First-principles data

We ran HSE06 hybrid DFT on HgCd₃S₃Se (P3m1) and found that its calculated lowest direct bandgap is 1.266 eV.
We ran HSE06@PBE on monoclinic AlNbO₄ and found that its calculated lowest direct bandgap is 5.857 eV.
When Tl₂ClI (P4/mmm) is calculated with DFT (PBE), the calculated lowest direct bandgap is 1.932 eV.
We ran revTPSS on Cd₆S₅Se (P4̄m2) and found that its calculated lowest direct bandgap is 1.133 eV.
We ran TASK on Cu2GaAlO4 (Pnnm) and found that its calculated lowest direct bandgap is 2.280 eV.
We ran DFT (PBE) on NaLaHf₂O₆ (P4/mmm) and found that its calculated lowest direct bandgap is 3.670 eV.
When alpha-GeTe (R3m) is calculated with HSE06 hybrid DFT, the calculated lowest direct bandgap is 1.047 eV.
When InGaSe₂ (R3m) is calculated with HSE06@PBE (remark: doubtful: the step to a band edge, which was taken from another method's bands, may not hold here), the calculated lowest direct bandgap is 0.750 eV.